With r²SCAN+rVV10, we obtain for Sc<sub>3</sub>InS<sub>6</sub> (space group R3) a shear modulus of 35 GPa and an elastic modulus (E) of 92 GPa.